Computed values

Co2Ni2GeSi3 [Pm], neutral Si vacancy (next to 4 Co, 2 Ge and 2 Ni), 32-atom cell by r2SCAN → electronic DOS in a window of about ±0.4 eV centered on the Fermi energy 0.406 states/eV per atom
CuC4NH3I [P-1], ultrathin sheet, 1 ML by mBEEF → ionisation energy 4.5 eV
BaMgAuAg [R3m] by optB86b-vdW (remark: doubtful: it includes the strain energy of another functional's geometry) → heat of formation -0.5 eV per atom
Ag5Cu [Cm] by PET-MAD-S 1.6 (machine-learned potential) → heat of formation 0.1 eV per atom
Al2V2O7 [C2/c] by PBEsol → heat of formation -2.6 eV per atom
MgCo3Al2, (110) film, about 8 Å thick, with In for the outermost Al by r2SCAN → electronic DOS in a window of about ±0.2 eV centered on the Fermi energy 0.516 states/eV per atom, electron spin polarization in an energy window around E_F -21.95 %, maximum local spin moment 1.730 Bohr magnetons
Pb4S3Te [Amm2] by LDA → calculated widest gap in the density of states around E_F 0.329 eV, calculated HOMO-LUMO gap 0.329 eV
HfTi3C2 [P-3m1], neutral Ti-on-Hf antisite, 36-atom cell, from the pure elements by r²SCAN+SOC (remark: doubtful: it includes the strain energy of another functional's geometry) → defect formation enthalpy ΔH_f 0.1 eV
TaIr2 [I41/amd], (001) surface, 12.0 Å thick film by PET-OMat-S (machine-learned potential) → surface energy γ 2.9 J m⁻²
ScAl2Si2 [P-3m1], (0001) surface, 12.3 Å thick film by SCAN+rVV10 (remark: doubtful) → electronic DOS in a window of about ±0.2 eV centered on the Fermi energy 0.410 states/eV per atom
Mo3VSe3Te5 [P3m1] by optB88-vdW → electronic DOS in a window of about ±0.4 eV centered on the Fermi energy 0.202 states/eV per atom, electron spin polarization in an energy window around E_F -14.02 %, maximum local spin moment 1.071 Bohr magnetons
Sn2SiGe3 [I-4m2] by PBEsol (remark: without LO-TO splitting) → highest optical phonon frequency at Γ 355 cm^-1
RaHfO3 [Pm-3m], neutral O interstitial, 35-atom cell by r2SCAN → maximum atomic displacement in the host lattice 0.347 angstrom
K2MnHgCl6 [P-1], (110) surface, 3.6 Å thick film by HISS (remark: not the ground state) → maximum local spin moment 4.566 Bohr magnetons
La2CoPtGe4 [Amm2], (010) surface, 8.6 Å thick film by PBEsol → calculated E_g 0.0 eV
BaZn2Bi2 [I4/mmm] by PBEsol → calculated E_g 0.0 eV